Simulation summary

CaMgPb2P4 (I-4, #82), 1 + 1 superlattice | TASK | hole mass (harmonic mean over directions): 0.486 m_e